First-principles data

Ba2 S3 Zn1 in #62, (100) face, terminated by Ba over S and S, from the bulk band edges
functional: DFT-HSE06
conduction band minimum below the vacuum level: 1.41 eV

Ir1 O4 Sr1 in #15, (010) face, terminated by SrO$_{2}$ over Ir, from the bulk band edges
functional: DFT-r2SCAN
conduction band minimum below the vacuum level: 3.57 eV

Sr2GeSe2S2 in Ama2, (010) surface, ending in S over 2 Se, Ge, Sr, S and 2 Sr, from the bulk band edges
functional: r2SCAN+rVV10
conduction band minimum below the vacuum level: 5.47 eV

As4 In2 Sn1 Zn1 in #121, (110) face, terminated by As over 2 In, from the bulk band edges
functional: DFT-HSE06
conduction band minimum below the vacuum level: 4.58 eV

hexagonal PuH$_{3}$ in #194, (0001) face, terminated by H over PuH, from the bulk band edges
functional: DFT-r2SCAN
conduction band minimum below the vacuum level: 3.87 eV

Bi2 Li8 O10 Pd1 in #12, (20-5) face, terminated by Bi2 Li8 O10 Pd1 over Bi2 Li8 O10 Pd1, from the bulk band edges
functional: DFT-r2SCAN
conduction band minimum below the vacuum level: 3.95 eV

Sc1 Te3 Y1 in #11, (10-2) face, terminated by Te over YTe, Sc and Te, from the bulk band edges
functional: r2SCAN+rVV10
conduction band minimum below the vacuum level: 5.18 eV

Cr2 O16 P5 in #13, (010) face, terminated by 2 P over 4 O, from the bulk band edges
functional: DFT-r2SCAN
conduction band minimum below the vacuum level: 7.45 eV